Simulation summary

compound, space group, theory, bulk modulus B [GPa]
PtZrS4, "P-1, No. 2", PET-OMAD-S+D3(BJ) (machine-learned potential), 46
InSc4Y2N7, "R3m, No. 160", PET-MAD-S 1.6 (machine-learned potential), 175